First-principles data

V₃CrGa₂N₂ (P3m1)
functional: DFT-r2SCAN
remark: metallic, and in good metals electrons carry most of the heat
bulk-to-shear modulus ratio: 1.41
v_l: 6.88 km s⁻¹
transverse sound velocity: 4.15 km s⁻¹
mean sound velocity v_m: 4.59 km s⁻¹
Debye temperature: 602 K
lower limit of lattice thermal conductivity: 1.6 W m⁻¹ K⁻¹

La₆Sn₂SbTe₃ (C2/m)
functional: r2SCAN+rVV10
first-neighbor distance r(La–Sn): 3.19 Å
first-neighbor distance r(La–Sb): 3.23 Å
first-neighbor distance r(La–Te): 3.30 Å

elpasolite Rb2NaAlF6 (Fm-3m)
functional: DFT-r2SCAN
shear modulus G: 30.0 GPa
tensile modulus: 75.2 GPa
negative ratio of transverse to axial strain: 0.25
theoretical density: 3.93 g/cm3
bulk modulus under hydrostatic loading: 50.4 GPa
universal anisotropy index A^U: 0.03

Sr2CaPd4Zn3 (P-4m2)
functional: DFT-r2SCAN
electronic DOS at the Fermi energy: 0.41 per eV per atom

In4BrCl3 (Pmn21)
functional: r2SCAN+rVV10
electric field gradient V_zz at Br: 3.52 ×10²¹ V/m²
EFG asymmetry parameter η at the Br site: 0.09
Br NQCC (absolute value): 26.3 MHz
highest ν_NQR(Br): 13.2 MHz

K4PdAs2S8 (P-1)
functional: r2SCAN+rVV10
electron band mass: 1.60 m₀

Ca₂MnAlO₆ (P2₁/c)
functional: r2SCAN+U
intraband plasma frequency: 2.04 eV
Fermi velocity v_F (rms): 2.37 ×10⁵ m/s
figure of merit ρ_0λ: 29.4 ×10⁻¹⁶ Ω m²
ω_p,min: 2.01 eV
largest principal plasma frequency: 2.08 eV
resistivity scaling figure of merit ρλ for the best axis: 27.9 ×10⁻¹⁶ Ω m²

Sr₃RhAg₂ (Pnma)
functional: DFT-r2SCAN
first-neighbor distance r(Rh–Ag): 2.73 Å
first-neighbor distance r(Sr–Rh): 3.06 Å